First-principles data

Compound, Symmetry, Case, Functional, Result, experiment
CoNi, #51, -, DFT-r2SCAN, formation energy -0.02 eV per atom, -
BeTeO4, #82, -, DFT-HSE06, calculated least direct gap 5.19 eV; density 3.61 g/cm³, -
Pb4HfS6, R-3c, -, r2SCAN+rVV10, calculated band gap 1.20 eV, -
C11b NbSi2, #139, -, DFT-r2SCAN, formation energy -0.42 eV per atom, NbSi2 (P6222): formation enthalpy = -0.464 eV/atom (298 K)
Li2NiSi, #216, -, DFT-r2SCAN, volume 11.4 Å³ per atom, -
Sc7O6N, #148, -, DFT-r2SCAN, formation energy -3.02 eV per atom, -
La3CuNi2O9, #165, -, DFT-r2SCAN, calculated band gap 0.00 eV, -
MgGaSiAs3, Cc, -, DFT-r2SCAN, electron-phonon coupling λ with 0.1 holes per atom in r2SCAN 0.45; logarithmic mean energy of the phonons that couple with 0.1 holes per atom in r2SCAN 12.7 meV; superconducting temperature by anisotropic theory with 0.1 holes per atom in r2SCAN 1.0 K; superconducting temperature with 0.1 holes per atom in r2SCAN 0.9 K, -
Sc3AgN, #221, -, DFT-r2SCAN, volume 17.3 Å³ per atom, -
Mg3Ta3Nb3O11, #156, -, DFT-r2SCAN, shear modulus 98 GPa; Young's modulus 253 GPa, -
AgCuIn2S4, #4, -, DFT-r2SCAN, shear modulus 21 GPa; Young's modulus 56 GPa, -
ScGa7N8, Cm, (021) surface, DFT-r2SCAN, surface energy 1.73 J/m², -